| crystal | symmetry | theory | mixing energy relative to Na2S and Na2Se in the Fm-3m structure [meV/atom] |
|---|---|---|---|
| Na4SeS | P4/mmm | PET-MAD-S 1.6+D3(BJ) (machine-learned potential) | 3.571 |